{"compound": "NH2/NH3-terminated AlN(0001) (3:1, one adsorbate on each top Al atom)", "system": "C atom (in C5HF6O2, which has no bond to the surface; bonded to O and 2 C; one of 2 alike) of reacted hexafluoroacetylacetone (enol) (split into C5HF6O2 (with no bond to the surface) and H (on N)), coverage 1.00 per nm²", "method": "PBEsol ΔSCF on r²SCAN+rVV10 geometries", "remark": "not checked against measurements; the slab has an unscreened polarization field; other products may be lower", "ΔE_B(C 1s) vs. C bonded to O and 2 C in Hhfac(g) (heavy-neighbor distances 1.23, 1.43 and 1.54 Å) [eV]": -3.51}
{"compound": "a-SiO2 (4.1 OH/nm²)", "system": "C atom (in C8H18N2W; bonded to 3 H and C; one of 6 alike) of the adsorbed product of the step O-H* + O-W(NtBu)2(NMe2)* → (O)2W(NtBu)2* + HNMe2 (earlier: W(NtBu)2(NMe2)2 binds at O-H and loses NMe2 as HNMe2), coverage 0.69 per nm²", "method": "HSE06 ΔSCF on r²SCAN+rVV10 geometries", "remark": "not checked against measurements; one small patch, and a learned potential made the glass; the surface is metastable, as it has a lower form; the product may have lower forms", "core-level C 1s binding-energy shift (relative to C bonded to 3 H and C in gaseous W(NtBu)2(NMe2)2) [eV]": -0.05}
{"compound": "a-Al2O3 (7.2 F/nm²)", "system": "C atom (bonded to 3 H and Al; one of 2 alike) of intact adsorbed AlMe2Cl, coverage 0.90 per nm²", "method": "r²SCAN ΔSCF on r²SCAN+rVV10 geometries", "remark": "not checked against measurements; one small patch, and a learned potential made the glass; the surface is metastable, as it has a lower form; a bond of the surface opens", "ΔBE(C 1s) vs. C bonded to 3 H and Al in AlMe2Cl(g) [eV]": -0.61, "initial-state part of the C 1s shift (relative to C bonded to 3 H and Al in gaseous AlMe2Cl) [eV]": -0.03, "final-state (screening) part of the C 1s shift (relative to C bonded to 3 H and Al in gaseous AlMe2Cl) [eV]": -0.58}
{"compound": "hydroxylated (-111) face of monoclinic-phase HfO2 bearing 2.3 terminal and 2.3 bridging OH groups per square nanometer", "system": "C atom (in C11H13Hf; bonded to H, 2 C and Hf; one of 10 alike) of the adsorbed product of the step O-H* + HfCp2Me2 → O-Hf(C5H5)2Me* + CH4, coverage 0.76 per nm²", "method": "r²SCAN ΔSCF on r²SCAN+rVV10 geometries", "remark": "not checked against measurements; the product may have lower forms", "core-level C 1s binding-energy shift (relative to C bonded to H, 2 C and Hf in gaseous HfCp2Me2) [eV]": -0.51, "initial-state part of the C 1s shift (relative to C bonded to H, 2 C and Hf in gaseous HfCp2Me2) [eV]": 0.35, "final-state (screening) part of the C 1s shift (relative to C bonded to H, 2 C and Hf in gaseous HfCp2Me2) [eV]": -0.86}
{"compound": "adsorbate-free Ru(0001)", "system": "C atom (bonded to 2 H, O and C) of intact adsorbed BuOH, coverage 0.99 per nm²", "method": "RPBE ΔSCF on r²SCAN+rVV10 geometries", "remark": "not checked against measurements", "core-level C 1s binding-energy shift (relative to C bonded to 2 H, O and C in gaseous BuOH, after adding the adsorbate-free surface's work function) [eV]": -0.81}
{"compound": "Mo(110) slab with a p(2×1) array of O adatoms in threefold-coordinated hollows (½ monolayer)", "system": "C atom (bonded to 2 O and C) of intact adsorbed CF3COOH, coverage 0.89 per nm²", "method": "PBEsol ΔSCF on r²SCAN+rVV10 geometries", "remark": "not checked against measurements; at best metastable, as a reacted form is lower", "C 1s core-electron binding energy shift (ΔCEBE) from C attached to 2 O and another C in an isolated CF3COOH molecule, with the adsorbate-free slab's work function added [eV]": -3.58}
{"compound": "Si(100)-(2×1), with one OH and one H on each dimer, and every OH on the same side of the row", "system": "C atom (in C12H33HfN4; bonded to 3 H and N; one of 4 alike) of reacted Hf(NEtMe)4 (turned into C12H33HfN4 (with H from the slab, on O)), coverage 0.42 per nm²", "method": "r²SCAN ΔSCF on r²SCAN+rVV10 geometries", "remark": "not checked against measurements; other products may be lower", "XPS chemical shift of C 1s referenced to C bonded to 3 H and one N in TEMAHf vapor [eV]": -1.26, "initial-state C 1s binding energy shift with respect to C bound to 3 H and N in gaseous TEMAH [eV]": 0.15, "screening contribution to the C 1s binding energy shift with respect to C bound to 3 H and N in gaseous TEMAH [eV]": -1.41}
{"compound": "Ir(111), with a quarter layer of O in fcc hollows (2×2)", "system": "C atom (bonded to 2 H and C, and to Ir of the surface; one of 2 alike) of intact adsorbed C2H4, coverage 0.98 per nm²", "method": "RPBE ΔSCF on r²SCAN+rVV10 geometries", "remark": "not checked against measurements", "C 1s core-electron binding energy shift (ΔCEBE) from C attached to 2 H and another C in an isolated C2H4 molecule, with the adsorbate-free slab's work function added [eV]": -1.71}
{"compound": "bare RuAl(110)", "system": "C atom (in C2H6Al; bonded to 3 H and Al) of reacted AlMe2Cl (split into C2H6Al (on Ru) and Cl (on Al and Ru)), coverage 1.00 per nm²", "method": "RPBE ΔSCF on r²SCAN+rVV10 geometries", "remark": "not checked against measurements; other products may be lower", "vacuum-referenced C 1s BE shift (adsorbate-free substrate's work function added) from the vapor-phase Me2AlCl value for C with bonds to 3 H and Al [eV]": -1.89}
{"compound": "adsorbate-free Co(0001)", "system": "C atom (in C4H9S; bonded to 2 H, C and S) of reacted BuSH (split into C4H9S (on Co) and H (on Co)), coverage 1.19 per nm²", "method": "PBEsol ΔSCF on r²SCAN+rVV10 geometries", "remark": "not checked against measurements; other products may be lower", "core-level C 1s binding-energy shift (relative to C bonded to 2 H, C and S in gaseous BuSH, after adding the adsorbate-free surface's work function) [eV]": -1.58}
{"compound": "hydrogen-passivated Si0.5Ge0.5(100)-2×1 surface (one H on each dimer atom)", "system": "C atom (in C2H6Ga; bonded to 3 H and Ga; one of 2 alike) of reacted GaMe3 (split into C2H6Ga (on Ge) and CH3 (on Si)), coverage 0.82 per nm²", "method": "PBEsol ΔSCF on r²SCAN+rVV10 geometries", "remark": "not checked against measurements; one random arrangement of the alloy; other products may be lower", "C 1s core-electron binding energy shift (ΔCEBE) from C attached to 3 H and one Ga in gaseous Me3Ga [eV]": -0.97}
{"compound": "adsorbate-free Cu(111)", "system": "C atom (bonded to 2 H and 2 C; one of 2 alike) of intact adsorbed BuOH, coverage 1.14 per nm²", "method": "r²SCAN ΔSCF on r²SCAN+rVV10 geometries", "remark": "not checked against measurements; the hole is probably overscreened in this small cell", "core-level C 1s binding-energy shift (relative to C bonded to 2 H and 2 C in gaseous BuOH, 1.52 and 1.52 Å from its heavy neighbours, after adding the adsorbate-free surface's work function) [eV]": -0.72, "final-state (screening) part of the C 1s shift (relative to C bonded to 2 H and 2 C in gaseous BuOH, 1.52 and 1.52 Å from its heavy neighbours, after adding the adsorbate-free surface's work function) [eV]": -1.87}
{"compound": "bare NiSi(010), in the setting Pnma, whose b is the shortest axis", "system": "C atom (in C3H5O; bonded to O and C, and to Si and Ni of the surface) of reacted EtCOOH (split into C3H5O (on Ni and Si) and OH (on Si)), coverage 0.89 per nm²", "method": "RPBE ΔSCF on r²SCAN+rVV10 geometries", "remark": "not checked against measurements; the thin slab distorts; the surface is metastable, as it has a lower form; other products may be lower", "C 1s core-level shift vs. C bonded to 2 O and C in gaseous propanoic acid (adsorbate-free surface work function added) [eV]": -5.86}